First-principles data

- one Ti atom on free-standing monolayer 1H-TaS2 with two S vacancies, one in each face and as close as they can be: r²SCAN+rVV10 on rev-vdW-DF2 geometries (remark: this method missed its lab check; noisy, as this method makes the sheet falsely magnetic) binding energy (at its deepest site, against the free atom, positive if bound) 5.64 eV, energy relative to the free atom (at the transition state for passing through) -2.60 eV, energy relative to an adatom on the pristine sheet (at its deepest site) 0.15 eV, energy relative to an adatom on the pristine sheet (at the transition state for passing through) 3.18 eV
- Ru(acac)3 adsorbed on amorphous Al2O3 with 7.2 OH per nm², coverage 0.45 per nm², intact: r²SCAN+rVV10 (remark: partly dissociated, with a bond stretched by over 18%; one small patch, and a learned potential made the glass; the surface is metastable, as it has a lower form; a bond of the surface opens) shortest bond from adsorbate Ru to surface O 2.08 Å, shortest bond from adsorbate O to surface Al 1.82 Å, shortest hydrogen bond (O-H···O, from the surface's H to the acceptor) 1.75 Å, largest change in Ru-O bond length on adsorption 2.478 Å, largest change in C-O bond length on adsorption 0.012 Å